Computed values

At the HSE06 level, SrMn2As2 [P-3m1] (remark: not the ground state; doubtful: it relaxed to a cell whose proportions differ from the given one's by over 8%) shows a net magnetization of 2.00 μB/atom.